Computed values

r²SCAN predicts that the V_Ga-H_i complex in ZB gallium arsenide (charge -2, atom: As with 3 Ga at 2.41 to 2.42 Å, 2.2 Å from the defect) has an As Bader charge q (ground state) of -0.55 e and a change in As Bader charge relative to the perfect crystal of 0.12 e.